Computed values

Q: What does DFT (r2SCAN) give for TaNbMo2C2 (P3m1)?
A: The average DOS within approximately ±0.2 eV of the Fermi level is 0.350 states/eV per atom, the isotropically averaged Drude plasma energy is 5.275 eV, the ab-plane unscreened plasma frequency is 5.084 eV, the c-axis Drude plasma frequency is 5.639 eV, the ⟨ρλ⟩ (orientational average) is 11.52 10⁻¹⁶ Ω m² and the (ρλ)_ab is 12.11 10⁻¹⁶ Ω m².

Task: estimate the DFT (r2SCAN) result for Zr2CuAs4 (P-4m2) (+0.75% biaxial strain in the (001) plane).
Answer: average DOS within approximately ±0.2 eV of the Fermi level 0.215 states/eV per atom, ΔE vs. the undeformed cell 0.964 meV/atom and mean in-plane stress σ<sub>∥</sub> (positive = tensile) 1.248 GPa